First-principles data

Task: estimate the rev-vdW-DF2 result for an ordered monolayer of the thiol C12H26S (R-SH → RS* + ½ H2, R = dodecyl) on unmodified ruthenium (0001) (surface density 4.54 molecules per nm², 2 in each cell) (remark: this kind of calculation missed its lab check; such tilts were far too large).
Answer: tail tilt ⟨θ⟩ from the surface normal 39.5 °

Task: estimate the rev-vdW-DF2 result for an ordered monolayer of the silanetriol C6H8O3Si (O-H* + R-Si(OH)3 → O-Si(OH)2R* + H2O, R = phenyl) on α-cristobalite SiO$_{2}$(101) with 4.9 Q³ silanols per nm² (surface density 4.9 molecules per nm², 2 in each cell) (remark: this kind of calculation missed its lab check; such tilts were far too large; the silanes aren't cross-linked; includes a rearrangement of the surface).
Answer: tail tilt ⟨θ⟩ from the surface normal 15 °